{"compound": "Zr₅SiSb₃", "space_group": "P6₃/mcm, No. 193", "system": "r2SCAN structure", "method": "r2SCAN with spin–orbit coupling", "mean Fermi velocity v_F [×10⁵ m/s]": 3.72}
{"compound": "an isolated pair of neutral H and Xe atoms", "system": "lowest electronic state found, positive if the Xe end is positive", "method": "scalar-relativistic r2SCAN", "electric dipole moment μ(r = 2 Å) [D]": 0.98, "electric dipole moment μ(r = 2.2 Å) [D]": 0.84, "electric dipole moment μ(r = 2.4 Å) [D]": 0.66, "electric dipole moment μ(r = 2.6 Å) [D]": 0.48, "electric dipole moment μ(r = 2.8 Å) [D]": 0.33}
{"compound": "hydroxylated α-Al₂O₃(0001) slab bearing 15.3 bridging OH per square nanometer of surface", "system": "band of the symmetric C-H stretch of CH3 bonded to Si (3 modes per cell) at the reacting site after the step O-H* + SiMe3Cl → O-SiMe3* + HCl, 1.4 nm² cell", "method": "r2SCAN+rVV10", "remark": "such values missed their lab check in r2SCAN+rVV10; the product may have lower forms", "intensity-weighted ⟨ν̃_harm⟩ [cm⁻¹]": 3003, "Morse-estimated fundamental ν_01 [cm⁻¹]": 2875, "harmonic vibrational frequency upon H-to-D isotopic substitution [cm⁻¹]": 2157}
{"compound": "Mo atom dissolved interstitially in amorphous Ga₂O₃", "system": "mean over cells' lowest sites", "method": "DD-PBE0 on r2SCAN geometries", "remark": "not checked against measurements; a learned potential made the glass", "(5+/4+) defect level above the top of the valence band [eV]": 1.95}
{"compound": "monoclinic ZrO2", "space_group": "P21/c", "system": "Zn on Zr's site, charge -2", "method": "DFT (r2SCAN)", "2-atom average of the O net atomic charge (Bader) at 2.0 Å from the defect center [e]": -1.28, "2-atom average of the O net atomic charge (Bader) at 2.2 Å from the defect center [e]": -1.31, "net Bader charge of one oxygen atom located 2.3 Å from the centre of the defect [e]": -1.34, "net Bader charge of one oxygen atom located 2.4 Å from the centre of the defect [e]": -1.32, "net Bader charge of one oxygen atom located 2.6 Å from the centre of the defect [e]": -1.33, "net Bader charge of one zirconium atom located 3.2 Å from the centre of the defect [e]": 2.66}
{"compound": "bare Ru(0001)", "system": "reaction HfCp(NMe2)3 → Hf(C5H5)(NMe2)2* + NMe2* (HfCp(NMe2)3 = (cyclopentadienyl)tris(dimethylamido)hafnium) at a full inhibitor layer of butylamine (bound by BuNH2 → C4H10N* + ½ H2; 2.5 per nm²), 1.57 nm² cell", "method": "optB88-vdW//r2SCAN+rVV10", "remark": "not checked against measurements; an unconfirmed saddle; the inhibitors move aside, over an unknown barrier", "E_TS − E(separated reactants) [eV]": 1.45, "activation barrier relative to the adsorbed state [eV]": 2.54, "shift of the transition-state energy by the inhibitor, inhibited less uninhibited surface, each at its best site [eV]": 3.16}
{"compound": "the reaction HCOO* → CO2* + H* on Rh(111) precovered with 11.9 F per nm²", "system": "1.01 nm² cell", "method": "optB88-vdW//rev-vdW-DF2", "remark": "the same calculation in rev-vdW-DF2 missed its lab check on clean surfaces' barriers; the barrier may be too high, as the path starts above the reactants' lowest state; the saddle is mainly another motion than the bond's breaking", "activation barrier relative to the adsorbed reactant [eV]": 1.08, "transition-state energy relative to the separately adsorbed products [eV]": 1.53}
{"compound": "the reaction SiH3Cl* → SiH3* + Cl* on Si-terminated MnP-type RhSi(011) (axes b < a < c)", "method": "rev-vdW-DF2", "remark": "this method missed its lab check; the saddle is mainly another motion than the bond's breaking", "activation barrier relative to the adsorbed reactant [eV]": 0.00, "transition-state energy relative to the gas-phase reactant [eV]": -0.61}
{"compound": "a-Ta₂O₅ with a surface OH coverage of 4.7 per nm²", "system": "tricarbonyl(trimethylenemethane)ruthenium adsorbed on a full inhibitor layer of trimethoxy(propyl)silane (bound by Si(nPr)(OMe)3 + H* → SiC5H13O2* + CH4O; 1.6 per nm²), less one molecule per cell,, 1.27 nm² cell", "method": "transition-state theory on r2SCAN+rVV10", "remark": "not checked against measurements; one patch of a glass that a learned potential made; the slab has a lower form; with estimated vibrations", "Arrhenius desorption activation energy of the intact molecule at 250 °C [eV]": 0.60, "log10 of the prefactor of molecular desorption in s⁻¹ at 250 °C": 17.6, "decadic logarithm of the molecular desorption rate constant in s⁻¹ at 150 °C": 10.4, "decadic logarithm of the molecular desorption rate constant in s⁻¹ at 250 °C": 11.8, "decadic logarithm of the molecular desorption rate constant in s⁻¹ at 350 °C": 12.7}
{"compound": "CH₂NH* dissociation to CHNH* + H* on the NiSi(111) surface exposing both Ni and Si", "method": "r2SCAN+rVV10//rev-vdW-DF2", "remark": "the same calculation in rev-vdW-DF2 missed its lab check", "activation barrier relative to the adsorbed reactant [eV]": 0.86, "transition-state energy relative to the gas-phase reactant [eV]": -1.91}
{"compound": "Si(100)-(2×1), with one Cl on each dimer atom versus amorphous SiO2 with 4.1 OH per nm²", "system": "initial uptake of SiH4 with no inhibitor, precursor at 10 Pa", "method": "transition-state theory on optB88-vdW//r2SCAN+rVV10 (no better than guessing on published processes)", "remark": "r2SCAN+rVV10 missed its lab check on sticking probabilities; first steps on ideal surfaces, not a film's selectivity; one patch of a glass that a learned potential made; the limits are for a further step that takes 1 s or no time; the slab has a lower form; this approach missed its lab check on selectivity", "lower bound on log10 of the ratio of the uptake rate on Cl-terminated Si to that on SiO₂ at 400 °C": -9.7, "lower bound on log10 of the ratio of the uptake rate on Cl-terminated Si to that on SiO₂ at 500 °C": -10.2, "lower bound on log10 of the ratio of the uptake rate on Cl-terminated Si to that on SiO₂ at 600 °C": -10.5, "upper bound of log₁₀ of the uptake rate on chlorine-terminated silicon relative to SiO₂ at 400 °C": -2.0, "upper bound of log₁₀ of the uptake rate on chlorine-terminated silicon relative to SiO₂ at 500 °C": -1.6, "upper bound of log₁₀ of the uptake rate on chlorine-terminated silicon relative to SiO₂ at 600 °C": -1.3}
{"compound": "polar orthorhombic (Pca21) Hf0.5Zr0.5O2 with Gd on 6.25% of the cation sites, Ce on 3.12% of the cation sites and compensating vacancies on 1.56% of the O sites", "system": "stress-free, one quasi-random Zr15Hf14Gd2CeO63 cell, uniform polarization reversal with oxygen crossing the cation planes, through Pbcm", "method": "DFT (r2SCAN)", "remark": "not checked against measurements", "barrier height for polarization switching [meV per formula unit]": 149.6, "reaction energy of polarization switching, E_final − E_initial, without dopant rearrangement [meV per formula unit]": 19.1, "½ΔP on switching, c-axis component [μC/cm2]": 69.0}